1. tetragonal CaHg$_{2}$Mg$_{2}$ (space group #139): DFT (r2SCAN) electronic DOS in a window of about ±0.2 eV centered on the Fermi energy 0.489 states/eV per atom
2. orthorhombic Hf$_{2}$In$_{3}$Zr (space group #65): hybrid DFT (HSE06) electronic DOS in a window of about ±0.2 eV centered on the Fermi energy 0.483 states/eV per atom, isotropic shear modulus μ (Hill approximation) 63.29 GPa, E$_{VRH}$ 157.8 GPa, isotropic Poisson ratio (VRH) 0.247, longitudinal wave speed c$_{L}$ in a polycrystal 4.307 km/s, aggregate shear-wave velocity V$_{S}$ 2.497 km/s
3. Zr2SbS (space group R3m), on the lattice of Ti2SbS: hybrid DFT (HSE06) electronic DOS in a window of about ±0.2 eV centered on the Fermi energy 0.405 states/eV per atom, average v$_{F}$ 6.711 10⁵ m/s
4. Mo2PtCo (space group Pmm2): optPBE-vdW electronic DOS in a window of about ±0.2 eV centered on the Fermi energy 0.698 states/eV per atom, average v$_{F}$ 4.103 10⁵ m/s
5. YPd2Ge2 (space group I4/mmm): TPSS electronic DOS in a window of about ±0.2 eV centered on the Fermi energy 0.512 states/eV per atom
6. BaTi2N3 (space group Immm): LDA (VWN) electronic DOS in a window of about ±0.2 eV centered on the Fermi energy 0.386 states/eV per atom
7. Pt3In2Te2 (space group R-3m): DFT (r2SCAN) electronic DOS in a window of about ±0.2 eV centered on the Fermi energy 0.373 states/eV per atom
8. monoclinic In$_{5}$Sn (space group #12): hybrid DFT (HSE06) electronic DOS in a window of about ±0.2 eV centered on the Fermi energy 0.394 states/eV per atom
9. AlB2-type B$_{2}$Zr (space group #191), -1% equibiaxial strain in (10-10): DFT (LDA) electronic DOS in a window of about ±0.2 eV centered on the Fermi energy 0.101 states/eV per atom, strain energy E$_{s}$ 4.181 meV atom⁻¹, ⟨σ$_{∥}$⟩ (tension positive) -6.893 GPa
10. hexagonal Cu$_{2}$MgSr (space group #194): DFT (r2SCAN) electronic DOS in a window of about ±0.2 eV centered on the Fermi energy 0.442 states/eV per atom
11. rhombohedral ordered InAs$_{0.2}$Sb$_{0.8}$ (space group #160): r2SCAN+SOC electronic DOS in a window of about ±0.2 eV centered on the Fermi energy 0.024 states/eV per atom
12. orthorhombic CSiW$_{2}$ (space group #31): DFT (r2SCAN) electronic DOS in a window of about ±0.2 eV centered on the Fermi energy 0.445 states/eV per atom
13. monoclinic BaSnZn (space group #12): HISS electronic DOS in a window of about ±0.2 eV centered on the Fermi energy 0.110 states/eV per atom
14. rhombohedral Ca$_{2}$CuPd$_{3}$ (space group #166): WC electronic DOS in a window of about ±0.2 eV centered on the Fermi energy 0.408 states/eV per atom
15. Ta4C2PS (space group P-6m2, #187), in the V4C2PS lattice: DFT (LDA) electronic DOS in a window of about ±0.2 eV centered on the Fermi energy 0.330 states/eV per atom
16. NbNi3 (space group Pmmn), -1.6% biaxial strain in the (010) plane: LDA (VWN) electronic DOS in a window of about ±0.2 eV centered on the Fermi energy 0.659 states/eV per atom